{"formula": "Sn₄AuNi(001)", "sg": "P2₁/c", "case": "9.9 Å film", "xc": "r²SCAN+rVV10", "vacuum work function [eV]": 4.5}
{"formula": "SnIn₄Ag₁₅", "sg": "P4/mmm", "xc": "r2SCAN meta-GGA", "density of states within about 0.4 eV of the Fermi energy [states/eV per atom]": 0.290}
{"formula": "Zn₃AuIr₂", "sg": "Cmmm", "case": "neutral Au-on-Ir antisite defect, 24-atom cell", "xc": "BEEF-vdW", "density of states within about 0.4 eV of the Fermi energy [states/eV per atom]": 0.278}
{"formula": "CuV₃(010)", "sg": "Cmmm", "case": "9.7 Å film", "xc": "GGA-PBEsol", "density of states within about 0.2 eV of the Fermi energy [states/eV per atom]": 1.094}
{"formula": "Ni₄Pt₄Fe(110)", "sg": "I4/mmm", "case": "11.1 Å film", "xc": "r2SCAN meta-GGA", "vacuum work function [eV]": 5.2}
{"formula": "D019 WCo3", "sg": "P63/mmc", "case": "Zn substituting for W, 16.7% Zn", "xc": "optB86b-vdW", "density of states within about 0.4 eV of the Fermi energy [states/eV per atom]": 1.082, "net μ_spin per cell [μB]": 0.025, "maximum local spin moment [μB]": 0.004}
{"formula": "AuPdYMg(110)", "sg": "F4̄3m", "case": "4.8 Å film", "xc": "r2SCAN meta-GGA", "γ_surf [J m⁻²]": 1.0}
{"formula": "AuLaAs", "sg": "P6₃/mmc", "xc": "SevenNet-l3i5 (machine-learned potential)", "remark": "doubtful: it relaxed to a cell whose proportions differ from the given one's by over 8%", "average volume per atom [A^3/atom]": 24}